Simulation summary

Within ωB97M-V/SMD//B3LYP-D4, the first intermediate in the aqueous cleavage of the Si-O bond of Si(NH2)3-OSiH3 (a cluster model of silicon oxynitride) by H2PO4⁻ (3 further explicit waters, etchant at 1 mol/L, associative path; at this point: adduct) is found to have a Wiberg index of the scissile Si–O bond to the leaving group of 0.67, an IAO atomic charge at the Si centre of 1.77 e and an intrinsic atomic orbital (IAO) charge of the departing oxygen of -1.02 e. The complex formed by an O vacancy and Si at the La position in hexagonal La2O3 (No. 164) (charge +2, at a 6-fold site of O, C1 but nearly Cs symmetry, local vibrational mode: the highest of 4) was studied in r²SCAN, where its fraction of the mode's kinetic energy localized on the defect's Si atom equals 0.47, its fractional contribution to the kinetic energy of the mode from one oxygen atom located 1.65 Å from the defect silicon equals 0.29, its fractional contribution to the kinetic energy of the mode from one oxygen atom located 1.66 Å from the defect silicon equals 0.21 and its polar angle θ of the displacement relative to c (defect Si) equals 83 degrees. One triplet O2 molecule in amorphous Zr2Al2O7 was studied in transition-state theory on r2SCAN+rVV10 (remark: not checked against measurements; a learned potential made the glass; the search can miss sites where the gas takes an electron or reacts; for the intact gas, which may also react with the glass; may be too low, as a cell with no path isn't counted; uncertain by an order of magnitude or more; a real film may be far more permeable; in some cells the gas is partly an ion, which semilocal DFT favours, or some of the gas's spin passes to the glass, or a lower path may be missing), where its 3-cell median of log₁₀ permeability at 25 °C in the dilute limit, with permeability in mol·m/(m²·s·Pa) equals -89.9, its 3-cell median of log₁₀ permeability at 200 °C in the dilute limit, with permeability in mol·m/(m²·s·Pa) equals -62.4 and its 3-cell median of log₁₀ permeability at 400 °C in the dilute limit, with permeability in mol·m/(m²·s·Pa) equals -48.5. an SnS-type monolayer of SnSiS2 (Si and S above, Sn and S below) (uniform polarization reversal at fixed lattice, s is the path length over all atoms) was studied in r2SCAN+rVV10 (remark: not checked against measurements; the gap closes away from the polar form, so it's sensitive to the k-mesh), where its relative energy at path length s = 0.33 Å (initial state taken as zero) equals 196.6 meV per 4-atom cell, its relative energy at path length s = 0.74 Å (initial state taken as zero) equals 335.4 meV per 4-atom cell, its relative energy at path length s = 1.14 Å (initial state taken as zero) equals 256.1 meV per 4-atom cell, its relative energy at path length s = 1.47 Å (initial state taken as zero) equals 258.5 meV per 4-atom cell, its relative energy at path length s = 1.91 Å (initial state taken as zero) equals 271.9 meV per 4-atom cell and its relative energy at path length s = 2.25 Å (initial state taken as zero) equals 497.1 meV per 4-atom cell. Within r2SCAN on HSE06 geometries, the complex formed by N at the O position and C at the O position in ferroelectric orthorhombic HfO2 (charge 0, spin 1/2, on the O site with 4 Hf at a mean 2.18 Å and the O site with 4 Hf at a mean 2.18 Å, about C1 symmetry, nucleus: Hf with 6 O at 2.02 to 2.22 Å and 1 N at 2.41 Å, 3.62 Å from the atom with the most spin) (remark: the electron may be partly the host's own; the isotropic part lacks core polarization) is found to have a ¹⁷⁷Hf isotropic hyperfine parameter a_iso of 34.1 MHz and an axial part (A∥ − A_iso)/2 of the ¹⁷⁷Hf hyperfine tensor of 1.85 MHz. the reaction Rh(CH2CHCHCH2)(Cp)* → Rh(CH2CHCCH2)(Cp)* + H* on Rh(111) precovered with 5.7 NH per nm² (in-plane cell area 1.57 nm²) was studied in r2SCAN+rVV10//rev-vdW-DF2 (remark: the same calculation in rev-vdW-DF2 missed its lab check on clean surfaces' barriers; the slab's lower magnetic state isn't used), where its transition-state energy relative to the gas-phase reactant equals -0.24 eV and its change in transition-state energy from the clean surface, with both energies relative to the gas equals 2.44 eV. Within r²SCAN, polar orthorhombic (Pca21) HfO2 with Sr on 3.12% of the cation sites and Mo on 3.12% of the cation sites (stress-free, one quasi-random Hf30SrMoO64 cell, uniform polarization reversal with the polar and spacer layers swapping roles) (remark: not checked against measurements) is found to have a ΔE(reversed − initial), same dopant site occupancy of 1.8 meV per formula unit and a P_s along c (ΔP/2) of 50.3 μC/cm². Within PBEsol on rescaled r2SCAN geometries, a freestanding 0.72 nm thick membrane with (100) surface orientation, made of cubic Nb3Al intermetallic (No. 223) (5-atomic-layer film, mixed Al–Nb termination at each surface) (remark: functionals differ widely on its moments) is found to have a maximum atomic magnetic moment of 0.00 μ_B. a shorted capacitor of wurtzite Ga0.67Sc0.33N (0001) between B-ended TiB2(0001) electrodes (8 cation planes thick, ordered alloy with zigzag chains of the rarer cation, AlB2-type TiB2 strained to fit the film, single domain, at the interface that the polarization points toward) was studied in r2SCAN+rVV10 (remark: not checked against measurements; the electrode is strained by up to 5.3%; an electrode reconstructed; an interface reacted), where its Sc(film)–Ti(electrode) contacts per unit interface area equals 3.5 per nm², its shortest contact distance between film Sc and electrode Ti atoms equals 3.71 Å and its average Sc(film)–Ti(electrode) contact distance equals 3.71 Å. Within TASK, a phosphorus vacancy near the interface of Al2O3 with the In-terminated (001) surface of InP (1.9 Å into the InP from interface 2, the lower cation-terminated (001) face of InP against Al2O3, at a site bonded to 4 In) (remark: one site in one model; shallow levels aren't counted; the defect moves or rebonds away from this site; includes a wider rearrangement of the stack) is found to have a charge state with minimum formation energy at the InP VBM of 3 e and a stable defect charge state at E_F = E_C of InP of 0.00 e. Within ωB97M-V//r2SCAN+rVV10, the etch reaction ZrF4(s) + 3 Hdmae(g) → ZrF(dmae)3(g) + 3 HF(g) (dmae = 2-dimethylaminoethoxide) of bulk ZrF4 crystal (C2/c) (remark: only r2SCAN+rVV10 has a lab check's verdict) is found to have an overall reaction energy, normalized per atom removed of 2.54 eV. Within r²SCAN, an O atom (bonded to 1 In and 2 Ga; 3.97 Å from the defect) at an O vacancy (charge +2; the missing O was bonded to 1 Ga and 2 Zn; nearest metals Zn at 2.1 Å, Ga at 2.1 Å, Zn at 2.9 Å, In at 2.9 Å and Ga at 3.1 Å) in amorphous InGaZnO4 (cooled at 3 K/ps) (remark: such values missed their lab check; a learned potential made the glass; includes a lasting rearrangement of the glass) is found to have a nuclear quadrupole coupling constant C_Q of ¹⁷O of 5.57 MHz and a quadrupolar asymmetry parameter η_Q of 0.28.